DFT results

r2SCAN+rVV10 gives La₆CTe₅ [C2/m, #12] a states at Fermi level with spin-orbit coupling of 0.57 per eV per atom.
DFT-r2SCAN predicts that La₂Fe₃Sn₅ [C2/m, #12] has a states at Fermi level with spin-orbit coupling of 0.43 per eV per atom.
DFT-r2SCAN gives Rb₆Au₄F [P4/mnc, #128] a states at Fermi level with spin-orbit coupling of 0.36 per eV per atom.
DFT-r2SCAN gives Ca₄IrBi [C2/c, #15] a states at Fermi level with spin-orbit coupling of 0.43 per eV per atom.
DFT-r2SCAN gives Dy₁₂Re₅C₁₅ [P6̄2m, #189] a states at Fermi level with spin-orbit coupling of 0.29 per eV per atom.
DFT-r2SCAN predicts that Fe₄Pt₅Cu [P4/mmm, #123] has a states at Fermi level with spin-orbit coupling of 0.59 per eV per atom and a cohesive energy with spin-orbit coupling of 5.11 eV/atom.
DFT-r2SCAN gives Rh₂IrPt [P4/mmm, #123] a states at Fermi level with spin-orbit coupling of 1.06 per eV per atom and a cohesive energy with spin-orbit coupling of 5.57 eV/atom.
r2SCAN+rVV10 predicts that CuReBr₆ [C2/m, #12] has a states at Fermi level with spin-orbit coupling of 0.36 per eV per atom.
DFT-r2SCAN gives Fr₃Ag₂F₆ [I4/mmm, #139] a states at Fermi level with spin-orbit coupling of 0.12 per eV per atom.
DFT-r2SCAN predicts that Pt₂Au₂Zn₃ [C2/m, #12] has a states at Fermi level with spin-orbit coupling of 0.26 per eV per atom.
r2SCAN+rVV10 predicts that Pd₅IrSe₁₂ [C2/m, #12] has a states at Fermi level with spin-orbit coupling of 0.22 per eV per atom.
DFT-r2SCAN predicts that Zr₅AuZn₄ [P4/mmm, #123] has a states at Fermi level with spin-orbit coupling of 0.42 per eV per atom.